At the PBEsol level, PtCu3 (space group Pmm2) shows a distance from Cu to its farthest first-shell neighbor of 2.736 Å.
According to r2SCAN, orthorhombic CuAu3 (space group Pmmn) ((001)-plane biaxial strain: -0.8%) has a distance from Cu to its farthest first-shell neighbor of 2.852 Å and a lattice strain perpendicular to the (001) planes of 1.015 %.
At the PBEsol level, orthorhombic Cu2SrO3 (space group Pmmn) (-2% axial strain in the [001] direction) shows a distance from Cu to its farthest first-shell neighbor of 1.964 Å and a ⟨ε_⊥⟩ of 0.164 %.
At the r2SCAN level, orthorhombic AgCuPd6Ca8 (space group Fmm2) shows a distance from Cu to its farthest first-shell neighbor of 2.559 Å.